Computed values

Formula; Symmetry; Functional; Bader volume averaged over Zr sites [Å³]; Bader volume averaged over Zn sites [Å³]; Bader volume averaged over In sites [Å³]
rhombohedral In1 Zn16 Zr2; No. 160; r²SCAN; 16.8; 14.7; 20.3